First-principles data

According to r²SCAN, an O atom (bonded to 1 In, 1 Ga and 1 Zn; 2.38 Å from the defect) at interstitial H (charge +1; as a hydroxyl; nearest metals Ga at 2.3 Å, Zn at 2.6 Å, Zn at 2.9 Å, Zn at 3.6 Å and Zn at 3.6 Å) in low-density a-InGaZnO$_{4}$ (ρ = 5.53 g/cm³) (remark: such values missed their lab check; a learned potential made the glass; includes a lasting rearrangement of the glass) has a quadrupole coupling C_Q of ¹⁷O of 5.29 MHz and a field-gradient asymmetry η of 0.47.
According to transition-state theory on optB88-vdW//r²SCAN+rVV10, the reaction O-H* + Hf(NMe2)4 → O-Hf(NMe2)3* + HNMe2 (Hf(NMe2)4 = tetrakis(dimethylamido)hafnium) at a full inhibitor layer of tris(dimethylamino)(methyl)silane (bound by SiMe(NMe2)3 + H* → SiC5H15N2* + C2H7N; 1.4 per nm²), less one molecule per cell, on a-SiO$_{2}$ with a surface OH coverage of 4.1 per nm² (1.45 nm² supercell, gas pressure 10 Pa) (remark: not checked against measurements; an upper limit; one patch of a glass that a learned potential made; other bonds change too; the slab has a lower form; with estimated vibrations) has a log10 of the net rate per site in s⁻¹, ignoring competing reactions (150 °C) of 4.1, a log10 of the net rate per site in s⁻¹, ignoring competing reactions (250 °C) of 4.1 and a log10 of the net rate per site in s⁻¹, ignoring competing reactions (350 °C) of 4.0.